Calculated properties

HSE06 + spin-orbit coupling run on GaAs0.125P0.625Sb0.25/GaAs heterostructure (substrate: GaAs(001)) finished: electron barrier from the first layer into the second = -0.303 eV, hole barrier from the first layer into the second = 0.101 eV, calculated first layer's gap = 1.51 eV, calculated second layer's gap = 1.30 eV
HSE06 + spin-orbit coupling run on GaP/Ga0.6875Al0.3125P heterostructure (substrate: Al0.5Ga0.5P(001)) finished: electron barrier from the first layer into the second = -0.155 eV, hole barrier from the first layer into the second = 0.196 eV, calculated first layer's gap = 2.18 eV, calculated second layer's gap = 2.22 eV
HSE06 + spin-orbit coupling run on InP/AlSb heterostructure (substrate: InAs0.6875P0.3125(001)) finished: electron barrier from the first layer into the second = 0.811 eV, hole barrier from the first layer into the second = -0.622 eV, calculated first layer's gap = 1.13 eV, calculated second layer's gap = 1.32 eV
HSE06 + spin-orbit coupling run on GaP0.125As0.875/Al0.75Ga0.25As0.875P0.125 heterostructure (substrate: GaAs0.3125P0.6875(001)) finished: electron barrier from the first layer into the second = -0.269 eV, hole barrier from the first layer into the second = 0.457 eV, calculated first layer's gap = 1.57 eV, calculated second layer's gap = 1.76 eV
HSE06 + spin-orbit coupling run on In0.1875Ga0.8125As0.0625P0.9375/In0.5625Ga0.4375As0.8125P0.1875 heterostructure (substrate: GaAs(001)) finished: electron barrier from the first layer into the second = -0.522 eV, hole barrier from the first layer into the second = -0.430 eV, calculated first layer's gap = 1.84 eV, calculated second layer's gap = 0.889 eV
HSE06 + spin-orbit coupling run on AlSb0.1875As0.8125/In0.6875Ga0.3125As0.8125Sb0.1875 heterostructure (substrate: InP(001)) finished: electron barrier from the first layer into the second = -0.687 eV, hole barrier from the first layer into the second = -0.504 eV, calculated first layer's gap = 1.49 eV, calculated second layer's gap = 0.301 eV
HSE06 + spin-orbit coupling run on Ge0.875Si0.125/Si heterostructure (substrate: Ge(001)) finished: electron barrier from the first layer into the second = -0.789 eV, hole barrier from the first layer into the second = 0.446 eV, calculated first layer's gap = 0.811 eV, calculated second layer's gap = 0.469 eV
HSE06 + spin-orbit coupling run on InAs/In0.875Al0.125As0.5625Sb0.4375 heterostructure (substrate: InAs(001)) finished: electron barrier from the first layer into the second = 0.375 eV, hole barrier from the first layer into the second = -0.399 eV, calculated first layer's gap = 0.300 eV, calculated second layer's gap = 0.276 eV
a dielectric-dependent hybrid + spin-orbit coupling run on β-AlGaO3/β-Al0.5Ga1.5O3 on β-Ga2O3(−201) finished: electron barrier from the first layer into the second = -0.492 eV, calculated first layer's gap = 6.05 eV, calculated second layer's gap = 5.41 eV
HSE06 + spin-orbit coupling run on Ga0.5In0.5As/Al0.5In0.5As heterostructure (substrate: Ga0.5In0.5As(110)) finished: electron barrier from the first layer into the second = 0.502 eV, hole barrier from the first layer into the second = 0.264 eV, calculated first layer's gap = 0.680 eV, calculated second layer's gap = 1.45 eV
HSE06 + spin-orbit coupling run on In0.5Ga0.5As0.25P0.75/In0.5Al0.3125Ga0.1875As0.8125P0.1875 heterostructure (substrate: InP(001)) finished: electron barrier from the first layer into the second = -0.00679 eV, hole barrier from the first layer into the second = 0.0410 eV, calculated first layer's gap = 1.21 eV, calculated second layer's gap = 1.24 eV
HSE06 + spin-orbit coupling run on GaSb0.625As0.375/In0.4375Al0.375Ga0.1875As0.75Sb0.25 heterostructure (substrate: GaSb0.625As0.375(001)) finished: electron barrier from the first layer into the second = -0.0510 eV, hole barrier from the first layer into the second = 0.325 eV, calculated first layer's gap = 0.616 eV, calculated second layer's gap = 0.891 eV